We ran rev-vdW-DF2 on AtHfN (Pmmn, No. 59) and found that its computed lowest direct bandgap is 1.052 eV.